Calculated properties

Q: What does DFT (r2SCAN) give for Bi_Ni substitutional defect in amorphous Ni₅₀Zr₅₀ (mean over sites) (remark: not checked against measurements; a learned potential made the glass; only 2 sites gave a value)?
A: The substitution energy (against bulk Bi and bulk Ni) is 0.96 eV.

Q: What does DFT (r2SCAN) give for B on Ti's site in amorphous Ti42C17N41 (mean over sites) (remark: not checked against measurements; a learned potential made the glass; some hops differ from the host atom's; only 1 site gave a value; sites were chosen for an easy hop of the host's atom)?
A: The binding energy to a neighbouring Ti vacancy (positive if they attract) is 0.02 eV and the activation energy of the vacancy hop relative to Ti's own (barrier difference less binding) is 1.07 eV.

Task: estimate the RPBE//rev-vdW-DF2 result for the reaction CH3OH* → CH2OH* + H* on Ru(10-15) precovered with 2.2 tmm per nm² (1.35 nm² cell, tmm: trimethylenemethane) (remark: not checked against measurements; the layer rearranges into a lower form than its reference; the layer has a lower arrangement that the search missed; the search may have missed a lower arrangement of the layer).
Answer: reaction energy (each species adsorbed separately) -0.12 eV

Task: estimate the RPBE ΔSCF on r²SCAN+rVV10 geometries result for a surface Ni atom (bonded to 9 Ni, and to C and Co of the adsorbate; 0.1 Å above the adsorbate-free surface's top heavy atom) beside the adsorbed product of the step CoCp(CO)2 → Co(C5H5)(CO)* + CO* on bare Ni(111) (coverage 1.20 per nm²) (remark: its lab check passed, but had no case like this; its calibration, in a metal, may not carry over; the product may have lower forms; about the mean of a spin-split line).
Answer: core-level Ni 2p3/2 binding energy (from the Fermi level, calibrated to one measured line) 852.17 eV

Q: What does RPBE//rev-vdW-DF2 give for Br loss from TiBr₄* to form TiBr₃* and Br* on the Si-terminated (111) facet of C54-type TiSi₂ already bearing 5.9 I adatoms per nm² (1.36 nm² cell) (remark: the layer has a lower arrangement that the search missed; the layer rearranges into a higher form than its reference, and a lower one may exist; any barrier to entering the layer is left out; only an estimate, as no saddle converged)?
A: The energy of the transition state relative to the gas-phase reactant is 1.04 eV.

Task: estimate the rev-vdW-DF2 result for H₂ on Al/Sc-terminated Al₃Sc(111) in the presence of preadsorbed CH₃ (8.6 × 10¹⁴ cm⁻²) (1.16 nm² cell) (remark: this method missed its lab check on clean surfaces).
Answer: adsorption energy (negative if bound) -0.07 eV

Q: What does HSE06-D3(BJ)//r²SCAN+rVV10 give for a neutral Al atom on Si's site in 2×1 reconstructed (001) surface of 3C-SiC covered with H (1.52 nm² cell) (remark: r2SCAN+rVV10 missed its lab check; a carrier lies partly on the slab's underside; its electronic state is in doubt)?
A: The segregation energy from the ninth atomic layer to the top atomic layer (negative if favourable) is -0.45 eV, the segregation energy from the ninth atomic layer to the third atomic layer (between the dimer rows) (negative if favourable) is 0.15 eV, the segregation energy from the ninth atomic layer to the third atomic layer (under a dimer row) (negative if favourable) is -0.11 eV and the segregation energy from the ninth atomic layer to the top atomic layer, with that site's H gone to the gas as ½ H2 (negative if favourable) is -0.56 eV.

Task: estimate the DFT (r2SCAN) result for an O atom (bonded to 3 In; 3.20 Å from the defect) at interstitial H (charge +1; as a hydroxyl; nearest metals In at 2.5 Å, In at 2.5 Å, In at 2.6 Å, In at 3.1 Å and Ga at 3.3 Å) in In-Ga-Zn oxide (amorphous, 3:2:1 metal atomic ratio) (remark: such values missed their lab check; a learned potential made the glass; the sign means little, as η is near 1).
Answer: quadrupole coupling C_Q of ¹⁷O 4.31 MHz and field-gradient asymmetry η 0.93

Task: estimate the RPBE//rev-vdW-DF2 result for the reaction Ru(C6H6)(chd)* → Ru(cyclo[CCHCHCHCHCH])(chd)* + H* on Al-terminated RuAl(100) precovered with 14.9 Al per nm² (1.61 nm² cell, chd: 1,3-cyclohexadiene) (remark: the layer is metastable).
Answer: energy of the transition state relative to the gas-phase reactant 1.56 eV

Q: What does ωB97X-D3(BJ) give for the product complex of the gas-phase reaction MoO2Br2 + Si(OH)3(Si(OH)3) → MoO2(Si(OH)3)Br + SiBr(OH)3 (singlet; second reactant: a molecular model of an oxygen vacancy, which is an Si-Si bond; surface modeled: silica)?
A: The entropy at 298 K and 1 bar relative to the separated reactants is -210.8 J/(mol K), the Mo-O distance (shorter additional bond between the two reactants) is 2.42 Å, the Mo-O Mayer bond order (shorter additional bond between the two reactants) is 0.26, the Mo-O distance (longer additional bond between the two reactants) is 2.44 Å, the Mo-O Mayer bond order (longer additional bond between the two reactants) is 0.25 and the total Hirshfeld charge on the first reactant's atoms is -0.21 e.

Q: What does rev-vdW-DF2 give for the dissociation of adsorbed SiF(CH₃)₂ into adsorbed Si(CH₃)₂ and F on Pt(111) (remark: not checked against measurements)?
A: The reaction energy (each species adsorbed separately) is 1.46 eV.

Q: What does RPBE on rescaled r²SCAN geometries give for a free-standing 0.64 nm diameter [110] nanowire of Mo3Si (space group Pm-3n) (15 atoms per repeat, as Mo11Si4) (remark: functionals differ widely on its moments; its moments gain little, and may vanish with more k-points)?
A: The density of states at the Fermi level is 0.926 states/(eV atom).

Task: estimate the rev-vdW-DF2 result for a parallel bilayer of Bi2SeTe2 in AbCaB CaBcA stacking (sites lettered from the bottom, anions in capitals) (remark: not checked against measurements).
Answer: interlayer shear mode of rigid layers 13.6 cm-1 and interlayer breathing mode of rigid layers 18.1 cm-1

Q: What does r²SCAN+rVV10 give for initially unpassivated silver (111) surface with hydrogen adsorbed to an areal density of 13.9 atoms/nm² (0.86 nm² cell) (remark: from a provisional projection)?
A: The mean ICOHP of the intact back bonds to Ag before the modification (surface Ag bonded to 3 H of the added atoms) is -0.62 eV and the mean ICOHP of the intact back bonds to Ag after the modification (surface Ag bonded to 3 H of the added atoms) is -0.50 eV.

Q: What does DFT (r2SCAN) give for the Al_Ge–Sb_Ge center in rutile GeO₂ (space group P4₂/mnm, no. 136) (charge 0, atom: O with 1 Ge at 1.89 Å, 1 Al at 1.90 Å and 1 Sb at 1.93 Å, 1.9 Å from the defect)?
A: The Bader charge of O (ground state) is -1.36 e and the change in the Bader charge of O (from the perfect crystal) is -0.07 e.

Q: What does DFT-PBEsol give for polar orthorhombic (Pca21) ZrO2 with Ba on 3.12% of the cation sites and Mo on 3.12% of the cation sites (stress-free, one quasi-random Zr30BaMoO64 cell, single domain, axis 1 the long one and 3 along the polarization as counted from fluorite) (remark: not checked against measurements)?
A: The elastic constant C11 is 292 GPa, the elastic constant C22 is 344 GPa, the elastic constant C33 is 326 GPa, the elastic constant C23 is 121 GPa, the elastic constant C13 is 87 GPa and the elastic constant C12 is 119 GPa.